PBEsol+DMFT run on D019 PtCo₃ (0001), 6.1 Å thick film finished: computed E_gap = 0.00 eV
HSE06 run on Ag3Sn4 (space group C2/m), (001) surface, 5.5 Å film finished: computed E_gap = 0.00 eV
BEEF-vdW run on Al₄Cu₂Ti₃ (001) (space group No. 12), 13.5 Å thick film (remark: doubtful: it includes the strain energy of another functional's geometry) finished: γ_surf = 1.70 J/m²
HSEsol run on CdNa₂SiSe₄ (100) (space group No. 82), 13.4 Å thick film finished: computed E_gap = 2.85 eV
PBEsol run on Al₂Co₅Ti₃ (space group No. 123) finished: lattice constant a = 2.912 Å, c lattice constant = 14.38 Å, D_calc = 6.705 g/cm³, mean nearest-neighbour distance = 2.504 Å, shortest nearest-neighbor distance = 2.488 Å
LDA run on ZrSHBr (space group R3m), sheet, 4 layers (remark: doubtful: the gap is so narrow that the bands may be crossed or inverted) finished: computed min. direct gap = 0.024 eV
r²SCAN run on ZnIr₂Cr (110) (space group No. 123), 7.7 Å thick film (remark: doubtful: it includes the strain energy of another functional's geometry) finished: γ_surf = 2.62 J/m²
r2SCAN+SOC run on ZnLaAsN (112̄0) (space group No. 160), 4.0 Å thick film finished: density of states N(E) averaged over approximately EF ± 0.2 eV = 0.953 states/eV per atom
r²SCAN run on WTaN (space group No. 156), V(N)⁰, supercell size: 27 atoms, reference: pure elements (remark: doubtful) finished: formation energy = 0.00 eV
PBEsol run on Sb₂WO₆ (space group No. 12) finished: mean nearest-neighbour (NN) distance of antimony for a coordination number of 6 = 2.368 Å
MS-B86bl run on PbBiPd₁₄As₄ (space group No. 65) finished: ΔHf = -0.37 eV atom⁻¹
SevenNet-0 (machine-learned potential) run on AgAu₂RhSc₄ (112̄0) (space group No. 166), 7.1 Å thick film finished: γ_surf = 0.84 J/m²